Simulation summary

r2SCAN gives the In<sub>Ga</sub>–H<sub>i</sub> pair in β-Ga<sub>2</sub>O<sub>3</sub> (q = +1, 6-fold coordinated Ga site, host Ga–O bond lengths 1.94–2.07 Å) (remark: such values missed their lab check) an O 1s E<sub>B</sub>(defective) − E<sub>B</sub>(pristine) in the initial-state picture for an atom 3.1 Å from the defect centre of 0.64 eV, an O 1s E<sub>B</sub>(defective) − E<sub>B</sub>(pristine) in the initial-state picture for an atom 3.2 Å from the defect centre of 0.63 eV, an O 1s E<sub>B</sub>(defective) − E<sub>B</sub>(pristine) in the initial-state picture for an atom 3.5 Å from the defect centre of 0.44 eV, an O 1s E<sub>B</sub>(defective) − E<sub>B</sub>(pristine) in the initial-state picture for an atom 3.6 Å from the defect centre of 0.27 eV and an O 1s E<sub>B</sub>(defective) − E<sub>B</sub>(pristine) in the initial-state picture for an atom 3.7 Å from the defect centre of 0.45 eV.